ScGe₂TaO₈ (I4̄m2, no. 119), neutral missing Ge atom (site 1 of 2), 24-atom simulation cell, with respect to the elemental phases by DFT-HSE06 (remark: doubtful: it includes the strain energy of another functional's geometry) -> formation energy 11.3 eV
HfZrCoSi₂ (100) surface (I4̄m2, no. 119), slab thickness = 7.6 Å by MS0 (remark: doubtful) -> magnetic moment 0.0 μB/atom
scandium(III) selenide (P3̄m1, no. 164) by SCAN+rVV10 -> volume 25 Å³/atom
scheelite-type BaMoO4 (I41/a) by GW (G0W0 from r2SCAN) -> calculated widest gap near the Fermi level 6.410 eV, calculated gap between filled and empty levels 6.410 eV [experiment: optical gap = 4.47 eV (scheelite, powder, ball-milled 30 min at 850 rpm, crystallite size 27 nm, UV-Vis absorption)]
Pd2NiTe4 (C2/m) by DFT-PBEsol -> volume 21 Å³/atom
Pd12Au3Bi (P4/mmm), neutral Au-on-Pd antisite (site 1 of 5), 32-atom cell by DFT-r2SCAN -> density of states within about 0.4 eV of the Fermi level 0.967 states/eV per atom
tungsten dinitride (Fd3̄m, no. 227), As on the N site, 1/16 substitution by DD-RSH-CAM -> calculated widest gap near the Fermi level 0.444 eV, calculated gap between filled and empty levels 0.444 eV
AlBN₂ (100) surface (P4̄m2, no. 115), slab thickness = 9.8 Å by PET-OMat-S (machine-learned potential) -> surface energy 1.8 J/m2
Rb₂Al₂As₂O (P1̄, no. 2) by DFT-HSE06 -> calculated band gap 2.6 eV
Ga₄Al₃N₇ (R3m, no. 160) by PET-OMat-S (machine-learned potential) -> elastic constant C44 99.70 GPa, Poisson's ratio (Hill average) 0.235, Vickers hardness (empirical estimate) 17.18 GPa
L10 CoPt, Mn on the Co site, 25% Mn doping by PBEsol+DMFT -> largest lasting moment of a d shell in the paramagnet 3.787 μB, largest instantaneous moment of a d shell 3.921 μB
Ga9NAs8 (P31m), neutral As vacancy (site 1 of 3), 36-atom cell, from the pure elements by DFT-PBEsol -> formation energy 2.6 eV